DFT results

compound, case, theory, remark, C_Q(⁶⁷Zn) [MHz], quadrupole asymmetry parameter η
a-InGaZnO4 model prepared by cooling at 3 K/ps, "Zn atom (bonded to 4 O at 1.86 to 2.05 Å), quenched, defect-free, sample ID 7", r2SCAN, such values missed their lab check; a learned potential made the glass, -21.6, 0.51